First-principles data

Within r2SCAN meta-GGA, ErCd3 [Cmcm] (remark: metallic, and in good metals electrons carry most of the heat) is found to have a bulk over shear modulus of 2.19, a longitudinal sound speed of 3.38 km/s, a transverse sound speed of 1.80 km/s, a mean sound speed of 2.01 km/s, a Debye temperature of 211 K and a minimum lattice thermal conductivity of 0.48 W/(m K).
Within r2SCAN+rVV10, C4H6FKN2O6S [P-1] is found to have a bulk over shear modulus of 2.56, a longitudinal sound speed of 4.05 km/s, a transverse sound speed of 2.05 km/s, a mean sound speed of 2.30 km/s, a Debye temperature of 317 K and a minimum lattice thermal conductivity of 0.97 W/(m K).
MnNbO4 [Pm] was studied in r2SCAN+U, where its bulk over shear modulus equals 1.72, its longitudinal sound speed equals 6.08 km/s, its transverse sound speed equals 3.48 km/s, its mean sound speed equals 3.87 km/s, its Debye temperature equals 506 K and its minimum lattice thermal conductivity equals 1.4 W/(m K).
Ca12Be17O29 [F-43m] was studied in r2SCAN meta-GGA, where its bulk over shear modulus equals 1.71, its longitudinal sound speed equals 8.66 km/s, its transverse sound speed equals 4.97 km/s, its mean sound speed equals 5.52 km/s, its Debye temperature equals 722 K and its minimum lattice thermal conductivity equals 2.0 W/(m K).
BaO24P6Ti4 [R-3] was studied in r2SCAN meta-GGA, where its bulk over shear modulus equals 1.23, its longitudinal sound speed equals 6.71 km/s, its transverse sound speed equals 4.19 km/s, its mean sound speed equals 4.61 km/s, its Debye temperature equals 581 K and its minimum lattice thermal conductivity equals 1.5 W/(m K).
Within r2SCAN meta-GGA, Sr3Au4In7 [C2/m] (remark: metallic, and in good metals electrons carry most of the heat) is found to have a bulk over shear modulus of 2.48, a longitudinal sound speed of 3.23 km/s, a transverse sound speed of 1.65 km/s, a mean sound speed of 1.85 km/s, a Debye temperature of 189 K and a minimum lattice thermal conductivity of 0.43 W/(m K).
La6CoIrPt2 [R3] was studied in r2SCAN meta-GGA (remark: metallic, and in good metals electrons carry most of the heat), where its bulk over shear modulus equals 3.80, its longitudinal sound speed equals 3.08 km/s, its transverse sound speed equals 1.36 km/s, its mean sound speed equals 1.54 km/s, its Debye temperature equals 146 K and its minimum lattice thermal conductivity equals 0.33 W/(m K).
Within r2SCAN meta-GGA, OS2Y2 [P2_1/c] is found to have a bulk over shear modulus of 2.07, a longitudinal sound speed of 5.98 km/s, a transverse sound speed of 3.24 km/s, a mean sound speed of 3.61 km/s, a Debye temperature of 401 K and a minimum lattice thermal conductivity of 0.96 W/(m K).
Al3Sn4Y2 [Cmce] was studied in r2SCAN meta-GGA (remark: metallic, and in good metals electrons carry most of the heat), where its bulk over shear modulus equals 2.31, its longitudinal sound speed equals 4.25 km/s, its transverse sound speed equals 2.23 km/s, its mean sound speed equals 2.49 km/s, its Debye temperature equals 259 K and its minimum lattice thermal conductivity equals 0.59 W/(m K).
Au3Mg4Ni [P4/mmm] was studied in r2SCAN meta-GGA (remark: metallic, and in good metals electrons carry most of the heat), where its bulk over shear modulus equals 2.60, its longitudinal sound speed equals 3.90 km/s, its transverse sound speed equals 1.97 km/s, its mean sound speed equals 2.21 km/s, its Debye temperature equals 258 K and its minimum lattice thermal conductivity equals 0.67 W/(m K).
Ag2MgY [P6_3/mmc] was studied in r2SCAN meta-GGA (remark: metallic, and in good metals electrons carry most of the heat), where its bulk over shear modulus equals 2.85, its longitudinal sound speed equals 4.08 km/s, its transverse sound speed equals 2.00 km/s, its mean sound speed equals 2.24 km/s, its Debye temperature equals 239 K and its minimum lattice thermal conductivity equals 0.58 W/(m K).
AgAs2In3Te2 [P-4m2] was studied in r2SCAN+rVV10, where its bulk over shear modulus equals 2.74, its longitudinal sound speed equals 3.63 km/s, its transverse sound speed equals 1.80 km/s, its mean sound speed equals 2.02 km/s, its Debye temperature equals 192 K and its minimum lattice thermal conductivity equals 0.41 W/(m K).
Cl3FrTi [C2/m] was studied in r2SCAN+U+rVV10, where its bulk over shear modulus equals 2.04, its longitudinal sound speed equals 2.74 km/s, its transverse sound speed equals 1.50 km/s, its mean sound speed equals 1.67 km/s, its Debye temperature equals 162 K and its minimum lattice thermal conductivity equals 0.34 W/(m K).
La2Pt3Zn2 [Cmcm] was studied in r2SCAN meta-GGA (remark: metallic, and in good metals electrons carry most of the heat), where its bulk over shear modulus equals 4.86, its longitudinal sound speed equals 3.44 km/s, its transverse sound speed equals 1.38 km/s, its mean sound speed equals 1.57 km/s, its Debye temperature equals 169 K and its minimum lattice thermal conductivity equals 0.45 W/(m K).
SrCaMg2Au4 [R-3m] was studied in r2SCAN meta-GGA (remark: metallic, and in good metals electrons carry most of the heat), where its bulk over shear modulus equals 2.20, its longitudinal sound speed equals 3.10 km/s, its transverse sound speed equals 1.65 km/s, its mean sound speed equals 1.85 km/s, its Debye temperature equals 192 K and its minimum lattice thermal conductivity equals 0.43 W/(m K).
Within r2SCAN+U, MnO6TeZn [P-31c] is found to have a bulk over shear modulus of 2.27, a longitudinal sound speed of 6.36 km/s, a transverse sound speed of 3.35 km/s, a mean sound speed of 3.75 km/s, a Debye temperature of 506 K and a minimum lattice thermal conductivity of 1.5 W/(m K).
BaS2O7 [P-1] was studied in r2SCAN meta-GGA, where its bulk over shear modulus equals 2.55, its longitudinal sound speed equals 3.05 km/s, its transverse sound speed equals 1.55 km/s, its mean sound speed equals 1.73 km/s, its Debye temperature equals 193 K and its minimum lattice thermal conductivity equals 0.48 W/(m K).
NiSiTe [Pca2_1] was studied in r2SCAN meta-GGA (remark: metallic, and in good metals electrons carry most of the heat), where its bulk over shear modulus equals 1.62, its longitudinal sound speed equals 5.34 km/s, its transverse sound speed equals 3.11 km/s, its mean sound speed equals 3.45 km/s, its Debye temperature equals 394 K and its minimum lattice thermal conductivity equals 0.95 W/(m K).
La2Pt4GaAl [P-3m1] was studied in r2SCAN meta-GGA (remark: metallic, and in good metals electrons carry most of the heat), where its bulk over shear modulus equals 2.94, its longitudinal sound speed equals 3.72 km/s, its transverse sound speed equals 1.80 km/s, its mean sound speed equals 2.02 km/s, its Debye temperature equals 219 K and its minimum lattice thermal conductivity equals 0.54 W/(m K).
Within r2SCAN meta-GGA, AuGa3Sr4 [Pmm2] (remark: metallic, and in good metals electrons carry most of the heat) is found to have a bulk over shear modulus of 2.20, a longitudinal sound speed of 3.27 km/s, a transverse sound speed of 1.74 km/s, a mean sound speed of 1.95 km/s, a Debye temperature of 185 K and a minimum lattice thermal conductivity of 0.38 W/(m K).
Within r2SCAN+U, CrFe5O24P6 [R3] is found to have a bulk over shear modulus of 2.57, a longitudinal sound speed of 8.24 km/s, a transverse sound speed of 4.17 km/s, a mean sound speed of 4.67 km/s, a Debye temperature of 611 K and a minimum lattice thermal conductivity of 1.8 W/(m K).
LaO4Ta [C2/c] was studied in r2SCAN meta-GGA, where its bulk over shear modulus equals 2.28, its longitudinal sound speed equals 5.30 km/s, its transverse sound speed equals 2.79 km/s, its mean sound speed equals 3.12 km/s, its Debye temperature equals 387 K and its minimum lattice thermal conductivity equals 1.1 W/(m K).
C13H11BrN2O [P-1] was studied in r2SCAN+rVV10, where its bulk over shear modulus equals 3.35, its longitudinal sound speed equals 3.04 km/s, its transverse sound speed equals 1.40 km/s, its mean sound speed equals 1.58 km/s, its Debye temperature equals 219 K and its minimum lattice thermal conductivity equals 0.71 W/(m K).
Within r2SCAN meta-GGA, Ca2Ag12Al5 [R-3m] (remark: metallic, and in good metals electrons carry most of the heat) is found to have a bulk over shear modulus of 2.54, a longitudinal sound speed of 4.33 km/s, a transverse sound speed of 2.20 km/s, a mean sound speed of 2.46 km/s, a Debye temperature of 276 K and a minimum lattice thermal conductivity of 0.69 W/(m K).